Simulation summary

Formula & Space group & Functional & Result \\
\hline
triclinic RbCuHg2I6 (rubidium copper mercury iodide) & P1, no. 1 & r2SCAN+rVV10 & n(Rb 4p) per atom summed over filled states 6.0; centre of gravity of the occupied Rb 4p states with respect to the top of the valence band -10.85 eV; n(Cu 3d) per atom summed over filled states 9.8; centre of gravity of the occupied Cu 3d states with respect to the top of the valence band -0.97 eV; n(Hg 5d) per atom summed over filled states 10; centre of gravity of the occupied Hg 5d states with respect to the top of the valence band -6.93 eV \\
triclinic C42H18F8O4 & P-1, no. 2 & r2SCAN+rVV10 & n(F 2p) per atom summed over filled states 5.1; centre of gravity of the occupied F 2p states with respect to the top of the valence band -7.10 eV \\